DFT results

Ge(100)-(2×1) passivated with one H per dimer atom (two per dimer), etch step (*Ge)2(*GeH)GeF + F(g) → (*Ge)(*GeH)GeF2 + *Ge• (F• breaking the Ge-Ge back bond), 1.28 nm^2 surface supercell | rev-vdW-DF2//r²SCAN+rVV10 (remark: r2SCAN+rVV10 missed its lab check on barriers; a barrierless path may exist; a lower path may exist; its electronic state is in doubt; semilocal DFT tends to lower or remove radicals' barriers; the etchant has already bound at the start; the saddle may be that of another motion) | barrier height measured from the initial state of the reaction path: 0.03 eV | transition-state energy relative to the separated reactants: -3.35 eV
amorphous SiO$_{2}$ surface with 4.1 OH groups per square nanometer, reaction O-H* + O-Ge(OH)3* → (O)2Ge(OH)2* + H2O (condensation; following O-H* + GeCl4 → O-GeCl3* + HCl and then O-GeCl3* + H2O → O-GeCl2(OH)* + HCl and then O-GeCl2(OH)* + H2O → O-GeCl(OH)2* + HCl and then O-GeCl(OH)2* + H2O → O-Ge(OH)3* + HCl; the grafted Ge is bonded to one O of the surface), slab area 1.45 nm² per cell | RPBE//r²SCAN+rVV10 (remark: not checked against measurements; one patch of a glass that a learned potential made) | activation energy: 0.46 eV